Computed values

Crystal	Symmetry	Case	Method	Remark	Result
Pd<sub>6</sub>AgBi	P4/mmm	-	SOGGA	-	DOS near E<sub>F</sub> (about ±0.4 eV) 0.771 states/eV per atom
WRhCo2	Amm2	-	DFT-PBEsol	-	lattice parameter a 4.137 Å; b lattice parameter 5.211 Å; lattice parameter c 9.038 Å
GeSeO	P31	-	hybrid DFT (HSE06)	-	mixing enthalpy with respect to P3121 GeO<sub>2</sub> and P3121 GeSe<sub>2</sub> 91.10 meV atom⁻¹
Ni<sub>8</sub>B<sub>3</sub>C	P422	-	DFT-PBEsol	-	formation energy per atom -0.16 eV per atom
FePt3Ga	C2/c	(100) surface, 6.5 Å film	DFT (r2SCAN)	-	mean nearest-neighbor separation 2.527 Å; vertical distance between the film's topmost and bottommost nuclei 4.577 Å; minimum atomic pair distance r<sub>min</sub> 2.491 Å
In<sub>3</sub>Ga<sub>2</sub>P<sub>5</sub>	I-4m2	-	GW (G0W0@PBE)	-	computed band gap 1.53 eV
Pd<sub>2</sub>Cu<sub>3</sub>	C2/m	gold at the palladium position, 1 of 12 replaced	DFT (r2SCAN)	-	DOS near E<sub>F</sub> (about ±0.4 eV) 0.355 states/eV per atom
Y<sub>2</sub>Ir<sub>3</sub>PtSi<sub>4</sub>	P-4m2	-	r²SCAN+D3(BJ)	-	DOS near E<sub>F</sub> (about ±0.4 eV) 0.404 states/eV per atom
Ac<sub>2</sub>CoSnO<sub>6</sub>	C2/m	-	TPSSh	not the ground state	computed widest DOS gap near the Fermi level E<sub>F</sub> 2.265 eV; computed HOMO-LUMO gap 2.265 eV; maximum local spin moment 2.640 μ_B
Cs2 Hg1 Sn1 Te4	I-42m, tetragonal	-	DFT-PBEsol	-	frequency of the lowest Γ-point optical mode (negative values denote imaginary frequencies) 26.70 1/cm
Y2Rh3Si	P63/mmc	(10-10) surface, 14.2 Å film	hybrid DFT (HSE06)	doubtful: it includes the strain energy of another functional's geometry	specific surface energy 1.71 J m⁻²
BaMgAg	Pnma	(001) surface, 13.5 Å film	HSE12s	doubtful: it includes the strain energy of another functional's geometry	specific surface energy 0.51 J m⁻²